Ta2PdSi2 (space group P4/mbm) by SevenNet-l3i5 (machine-learned potential) -> VRH shear modulus G 56.97 GPa, polycrystalline Young's modulus (Hill) 155.1 GPa, elastic modulus C11 261.0 GPa, elastic modulus C12 138.1 GPa, elastic modulus C13 172.9 GPa, elastic modulus C33 199.1 GPa
NbO2 (niobium dioxide) (space group Fm-3m) by r²SCAN (remark: doubtful: a missing or small moment may come from starting with too little spin, or none) -> ΔE_f -2.54 eV/atom [observed: NbO2 (I41/a): formation enthalpy = -796.2 kJ/mol (298 K)]
ThCuPO (space group P4/nmm), +2% biaxial strain in the (110) plane, other dimensions held by r²SCAN -> mean nearest-neighbor separation 2.419 Å, shortest P nearest-neighbour distance 2.429 Å, longest P bond length in the first coordination shell 2.429 Å
Pb2AlNbO6 (space group Fm-3m) by revTPSS (remark: doubtful) -> electron band mass 0.60 m_0
Ni4Au3 (space group I4/mmm) by r²SCAN -> computed band gap E_g 0.00 eV
Cd3In (space group Pm-3m), +1.6% biaxial strain in the (001) plane by r²SCAN (remark: without LO-TO splitting) -> highest optical phonon frequency at Γ 114 cm^-1
Mg10N4SeS3 (space group P1) by HSE -> density 2.901 g/cm^3, mean nearest-neighbor separation 2.214 Å, cell parameter a 6.346 Å, b-axis lattice constant 6.439 Å, c 7.830 Å, average first-shell bond length around the Mg site 2.392 Å
cinnabar-type HgSe (space group P3221), at 1 GPa by rev-vdW-DF2 -> softest optical mode frequency at q = 0 (negative if unstable) 30.73 cm^-1
PtCoGeSi (space group P4mm) by MACE-MPA-0 (machine-learned potential) -> VRH shear modulus G 54.62 GPa, polycrystalline Young's modulus (Hill) 148.3 GPa, elastic modulus C11 199.0 GPa, elastic modulus C12 157.6 GPa, elastic modulus C13 138.2 GPa, elastic modulus C33 324.9 GPa
L12 TiPd3 by EAM (force field) -> VRH shear modulus G 33.93 GPa, polycrystalline Young's modulus (Hill) 94.31 GPa, elastic modulus C11 164.7 GPa, elastic modulus C12 131.3 GPa, elastic modulus C44 54.39 GPa, Voigt-Reuss-Hill Poisson ratio ν_VRH 0.390
MgB2SiN4 (space group I-42m) by r²SCAN -> elastic modulus C33 483.4 GPa, elastic modulus C44 209.2 GPa, Voigt-Reuss-Hill Poisson ratio ν_VRH 0.238, speed of sound (longitudinal, polycrystalline) 12.22 km/s, transverse sound velocity v_t of the polycrystalline aggregate 7.162 km/s, Debye temperature from elastic constants 1179 K
Co2ZrSi2 (space group I4/mmm), -1.5% biaxial strain in the (100) plane by HSE -> computed band gap E_g 0.00 eV